First-principles data

compound, space group, system, method, remark, result
(010) PbSn3Te4 surface, No. 65, "PbSnTe2-terminated, with Sn2Te2 beneath, from the bulk band edges", HSE06, -, EA 3.54 eV
SnxMn1−xS (x = 0.625), No. 62, chemically disordered alloy, r²SCAN+rVV10, "The cell didn't keep the structure that is given, since its atoms moved up to 1.2 Å from their sites and it was strained by 8%, so its values are those of a distorted form", mean bond length d_av(Sn–S) 3.03 angstrom; mean bond length d_av(Mn–S) 2.77 angstrom